The (100) surface plane of HgCdOSe [Pca21, no. 29] (16.7-Å-thick slab) was studied in DFT-HSE06, where its electron affinity equals 5.02 eV.

The (11-20) surface plane of ordered Ga0.6Al0.4P0.6Sb0.4 [R3m, no. 160] (4.0-Å-thick slab) was studied in DFT-HSE06, where its electron affinity equals 3.44 eV.

Within DFT-HSE06, the (100) surface of Ga2AsSb [P21] (7.6 Å film) (remark: doubtful: this k-mesh is coarse for a metal) is found to have an electron affinity of 4.06 eV.

N substituting for O in a sheet of TeO3 (1 in 24) was studied in DFT-PBEsol, where its electron affinity equals 7.62 eV.

The (11-20) surface plane of ordered Rb0.5K2.5P [P3m1, no. 156] (14.1-Å-thick slab) was studied in HISS, where its electron affinity equals 1.82 eV.

Within N12-SX, the (010) surface plane of HfLi2K2Se4 [C2/m, no. 12] (6.0-Å-thick slab) is found to have an electron affinity of 2.02 eV.

Within BEEF-vdW, the (010) surface plane of ZnBe2Se3 [Cc, no. 9] (16.9-Å-thick slab) is found to have an electron affinity of 3.35 eV.

In the lab, BaO (Fm-3m) shows an electron affinity of 1.3 eV. The (10-10) surface plane of BaO [P63/mmc, no. 194] (3.9-Å-thick slab) was studied in DFT-PBEsol, where its electron affinity equals 1.08 eV.

Within DFT-HSE06, the (001) surface of Ag2GeS3 [P21/c] (11.7 Å film) is found to have an electron affinity of 3.47 eV.

The (100) surface plane of MoSrO4 [Cmcm, no. 63] (11.4-Å-thick slab) was studied in DFT-PBEsol, where its electron affinity equals 3.54 eV.

Within r2SCAN+SOC, the (100) surface of Li2TlAsS4 [I-42m] (13.2 Å film) is found to have an electron affinity of 4.28 eV.

Within MGGAC, the (100) surface plane of Nb3AsP2 [Fdd2, no. 43] (3.6-Å-thick slab) is found to have an electron affinity of 4.41 eV.

Within DFT-r2SCAN, the (110) surface of Cs2NaFeCl6 double perovskite [Fm-3m] (7.3 Å film) is found to have an electron affinity of 5.03 eV.

Within DFT (LDA), the (11-20) surface plane of LuLiTe2 [P-3m1, no. 164] (6.3-Å-thick slab) is found to have an electron affinity of 4.08 eV.

A 2D sheet of Ge2O3 [R-3, no. 148] (1L nanosheet) was studied in rev-vdW-DF2, where its electron affinity equals 2.45 eV.

The (010) surface plane of KCN6O2 [P-1, no. 2] (12.1-Å-thick slab) was studied in DFT-PBEsol, where its electron affinity equals 3.47 eV.